monoclinic HfO2 (P21/c), interstitial B, charge +2, spin 1/2, about C1 symmetry, nucleus: O with 1 B at 1.48 Å and 3 Hf at 2.20 to 2.26 Å, 1.48 Å from the atom with the most spin
functional: DFT-HSE06
remark: this charge is never the stable one
isotropic ¹⁷O hyperfine coupling a: -16.4 MHz
axial ¹⁷O hyperfine coupling b (A∥ = a + 2b): -6.10 MHz
quadrupole coupling eQVzz/h of ¹⁷O: -3.12 MHz
field-gradient asymmetry η: 0.39
net spin on the atom (in its Voronoi cell): 0.039 electrons
net s spin on the atom (in its PAW sphere): 0.002 electrons

alpha-quartz O₂Si (P3₂21), Al incorporated on the Si sublattice (AlSi), charge 0, spin 1/2, about C1 symmetry, nucleus: O with 1 Si at 1.59 Å and 1 Al at 1.69 Å, 2.76 Å from the atom with the most spin
functional: PBEsol on HSE06 geometries
remark: HSE06, which gave the structure, may spread the hole too far
isotropic ¹⁷O hyperfine coupling a: -2.31 MHz
axial ¹⁷O hyperfine coupling b (A∥ = a + 2b): -14.4 MHz
quadrupole coupling eQVzz/h of ¹⁷O: -2.97 MHz
net spin on the atom (in its Voronoi cell): 0.094 electrons